Calculated properties

r2SCAN gives a Si dangling bond (backed by two Si and one O) with added H near the interface of SiO2 on Si(001) (model 3) (z = 0.8 Å into Si, with z = 0 at interface 2) (remark: one site in one model; a lower structure may be missing; the same calculation in HSE06 missed its lab check) an Eb (positive if bound) vs. H_i at a depth of 8.3 Å in Si, at EF = Ev(Si) of 1.82 eV, a binding energy relative to interstitial H at a depth of 8.3 Å in the Si (positive if bound) with the Fermi level at Si midgap of 2.48 eV and a binding energy Eb vs. H_i located 8.3 Å into the Si (EF at the Si CBM, positive = bound) of 2.43 eV.